First-principles data

Crystal & Symmetry & Case & Functional & Remark & Result \\
\hline
a 2-atom Al cluster on α-cristobalite SiO2(101) with 4.9 single silanols per nm² & - & lowest form found, unreacted with the surface & rev-vdW-DF2 & the same calculation in r2SCAN+rVV10 missed its lab check & energy gain per atom on clustering of isolated adatoms (positive if clustering is favourable) 0.47 eV; ΔE for detaching one adatom to infinite separation on the surface 0.93 eV; formation energy per atom relative to the bulk metal 2.18 eV; Eb/n relative to isolated gas-phase atoms (positive = bound) 1.16 eV \\
polar orthorhombic (Pca21) HfO2 with Mg on 3.12% of the cation sites and compensating vacancies on 1.56% of the O sites & - & (001) film, equibiaxial strain 0%, one SQS realization (Hf31MgO63), lowest unconstrained path found for polarization switching in 32 f.u. & r2SCAN+rVV10 & - & V‡ per cation site 33.15 Å^3; theoretical Eg (at the transition state) 4.5 eV \\
carbon (C) & Fd-3m & interstitial-type Frank partial dislocation, Burgers vector 1/3⟨111⟩, line along ⟨110⟩, fault plane (111), core structure: 5/7 ring, with every atom fourfold, dipole array with cores 13 Å apart & r²SCAN & the same calculation in HSE06 missed its lab check & HOMO position above bulk Ev, bulk bandgap 4.38 eV 0.14 eV; LUMO energy above the bulk valence-band edge, with a bulk bandgap of 4.38 eV 3.30 eV \\
(Na, Ga)-codoped w-ZnO with Na on 8.33% and Ga on 8.33% of cation sites & - & stress-free, Zn40Na4Ga4O48 SQS supercell, one configuration & HSE06 & not checked against measurements & electromechanical coupling factor kt² 7.8 % \\